Computed values

Compound & System & Theory & Remark & Result \\
\hline
amorphous indium zinc oxide with an atomic In:Zn ratio of 2:1 & O atom (bonded to 4 In; 2.67 Å from the defect) at an O vacancy holding one H (charge -1; as H on metal; the missing O was bonded to 3 In and 1 Zn; nearest metals In at 1.9 Å, In at 2.1 Å, In at 2.6 Å, Zn at 2.7 Å and In at 2.9 Å) & HSE06 on r²SCAN geometries & such values missed their lab check; a learned potential made the glass; it may ionize in a larger cell; metals trap two of the electrons, and in HSE06 such forms are almost never as stable as charge +1 & nuclear quadrupole coupling constant C_Q of ¹⁷O -1.51 MHz \\
amorphous gallium zinc oxide with an atomic Ga:Zn ratio of 2:1 & O atom (bonded to 3 Ga; 3.04 Å from the defect) at an O vacancy holding two H (charge +2; as one H on metal and a hydroxyl; the missing O was bonded to 2 Ga and 1 Zn; nearest metals Ga at 1.7 Å, Zn at 2.0 Å, Ga at 2.5 Å, Zn at 2.9 Å and Ga at 3.1 Å) & HSE06 on r²SCAN geometries & such values missed their lab check; a learned potential made the glass; includes a lasting rearrangement of the glass & nuclear quadrupole coupling constant C_Q of ¹⁷O 5.91 MHz \\
non-crystalline In–Ga–Zn oxide with [In]:[Ga]:[Zn] = 1:1:2 & O atom (bonded to 1 In and 3 Zn at 1.96 to 2.27 Å), pristine, quenched model 7 & HSE06 on r²SCAN geometries & such values missed their lab check; a learned potential made the glass & nuclear quadrupole coupling constant C_Q of ¹⁷O -2.05 MHz \\
amorphous In-Ga-Zn oxide (In:Ga:Zn = 1:3:2) & O atom (bonded to 1 In and 2 Ga; 2.96 Å from the defect) at interstitial H (charge -1; as H on metal; nearest metals In at 1.9 Å, Ga at 1.9 Å, Zn at 2.0 Å, Ga at 3.1 Å and Ga at 3.3 Å) & HSE06 on r²SCAN geometries & such values missed their lab check; a learned potential made the glass; usually not the lowest form at this charge & nuclear quadrupole coupling constant C_Q of ¹⁷O -2.46 MHz \\
non-crystalline In–Ga–Zn oxide with [In]:[Ga]:[Zn] = 1:3:6 & O atom (bonded to 1 Ga and 2 Zn; 3.02 Å from the defect) at an O vacancy holding one H (charge -1; as H on metal; the missing O was bonded to 1 Ga and 3 Zn; nearest metals Zn at 1.5 Å, Ga at 1.7 Å, Zn at 2.0 Å, Zn at 2.3 Å and Ga at 3.4 Å) & r2SCAN & such values missed their lab check; a learned potential made the glass; metals trap two of the electrons, and in HSE06 such forms are almost never as stable as charge +1 & nuclear quadrupole coupling constant C_Q of ¹⁷O 4.54 MHz; EFG tensor asymmetry 0.48 \\
amorphous indium zinc oxide with an atomic In:Zn ratio of 1:5 & O atom (bonded to 1 In and 3 Zn at 1.94 to 2.24 Å) (the higher in coupling of 2 such), pristine, quenched model 5 & HSE06 on r²SCAN geometries & such values missed their lab check; a learned potential made the glass & nuclear quadrupole coupling constant C_Q of ¹⁷O -1.73 MHz \\
amorphous In-Ga-Zn oxide (In:Ga:Zn = 2:1:3) & O atom (bonded to 1 In, 1 Ga and 1 Zn at 1.81 to 2.07 Å), defect-free, quenched sample 7 & r2SCAN & such values missed their lab check; a learned potential made the glass & nuclear quadrupole coupling constant C_Q of ¹⁷O -3.93 MHz; EFG tensor asymmetry 0.41 \\
amorphous indium gallium oxide with an atomic In:Ga ratio of 1:2 & O atom (bonded to 1 In and 2 Ga; 2.40 Å from the defect) at an O vacancy with one H 4.3 Å away (charge +1; as H on metal; the missing O was bonded to 1 In and 2 Ga; the metals nearest to the vacant site are Ga at 1.9 Å, In at 2.0 Å, Ga at 2.3 Å, In at 2.9 Å and Ga at 3.5 Å) & HSE06 on r²SCAN geometries & such values missed their lab check; a learned potential made the glass & nuclear quadrupole coupling constant C_Q of ¹⁷O 4.89 MHz \\
amorphous In-Ga-Zn oxide (In:Ga:Zn = 10:1:1) & O atom (bonded to 2 In and 1 Zn; 3.08 Å from the defect) at an O vacancy holding two H (charge 0; as two H on metals; the missing O was bonded to 2 In and 1 Ga; nearest metals In at 1.8 Å, In at 2.1 Å, Ga at 2.9 Å, In at 3.2 Å and In at 3.5 Å) & LAK on r²SCAN geometries & such values missed their lab check; a learned potential made the glass & nuclear quadrupole coupling constant C_Q of ¹⁷O 3.98 MHz \\
amorphous Ga$_2$O$_3$ (a-Ga$_2$O$_3$) & O atom (bonded to 3 Ga at 1.84 to 1.96 Å) (the higher in coupling of 2 such), pristine, quenched model 6 & HSE06 on r²SCAN geometries & such values missed their lab check; a learned potential made the glass & nuclear quadrupole coupling constant C_Q of ¹⁷O 6.18 MHz \\
non-crystalline In–Ga–Zn oxide with [In]:[Ga]:[Zn] = 2:3:1 & O atom (bonded to 3 In and 1 Zn at 1.94 to 2.26 Å), pristine, quenched model 3 & r2SCAN & such values missed their lab check; a learned potential made the glass & nuclear quadrupole coupling constant C_Q of ¹⁷O -0.91 MHz; EFG tensor asymmetry 0.56 \\
amorphous Ga-Zn oxide (Ga:Zn = 1:2) & O atom (bonded to 4 Zn; 2.96 Å from the defect) at an O vacancy (charge 0; the missing O was bonded to 1 Ga and 3 Zn; nearest metals Zn at 1.6 Å, Zn at 1.7 Å, Ga at 1.8 Å, Zn at 2.3 Å and Zn at 3.5 Å) & r2SCAN & such values missed their lab check; a learned potential made the glass & nuclear quadrupole coupling constant C_Q of ¹⁷O -1.55 MHz; EFG tensor asymmetry 0.60 \\
amorphous indium gallium oxide with an atomic In:Ga ratio of 3:1 & O atom (bonded to 4 In; 2.81 Å from the defect) at interstitial H (charge +1; as a hydroxyl; nearest metals Ga at 2.4 Å, In at 2.6 Å, In at 2.7 Å, In at 2.8 Å and In at 3.1 Å) & r2SCAN & such values missed their lab check; a learned potential made the glass; the sign means little, as η is near 1 & nuclear quadrupole coupling constant C_Q of ¹⁷O 1.80 MHz; EFG tensor asymmetry 0.93 \\
amorphous indium gallium oxide with an atomic In:Ga ratio of 2:1 & O atom (bonded to 3 In and 1 Ga; 3.98 Å from the defect) at interstitial H (charge -1; as a hydroxyl; nearest metals Ga at 2.4 Å, In at 2.5 Å, In at 2.7 Å, In at 2.9 Å and In at 3.0 Å) & LAK on r²SCAN geometries & such values missed their lab check; a learned potential made the glass; the structure isn't a minimum in HSE06; it may ionize in a larger cell; metals trap two of the electrons, and in HSE06 such forms are almost never as stable as charge +1 & nuclear quadrupole coupling constant C_Q of ¹⁷O -2.35 MHz \\
amorphous gallium zinc oxide with an atomic Ga:Zn ratio of 1:1 & O atom (bonded to 1 Ga and 3 Zn; 2.62 Å from the defect) at an O vacancy holding one H (charge +1; as H on metal; the missing O was bonded to 1 Ga and 3 Zn; nearest metals Zn at 1.7 Å, Zn at 2.0 Å, Ga at 2.1 Å, Zn at 2.9 Å and Ga at 3.4 Å) & HSE06 on r²SCAN geometries & such values missed their lab check; a learned potential made the glass; the sign means little, as η is near 1 & nuclear quadrupole coupling constant C_Q of ¹⁷O -2.30 MHz \\
amorphous indium zinc oxide with an atomic In:Zn ratio of 1:2 & O atom (bonded to 2 In and 2 Zn; 2.85 Å from the defect) at an O vacancy holding one H (charge +1; as H on metal; the missing O was bonded to 5 Zn; nearest metals Zn at 1.9 Å, Zn at 2.0 Å, Zn at 2.1 Å, Zn at 2.4 Å and Zn at 2.5 Å) & HSE06 on r²SCAN geometries & such values missed their lab check; a learned potential made the glass & nuclear quadrupole coupling constant C_Q of ¹⁷O -1.75 MHz \\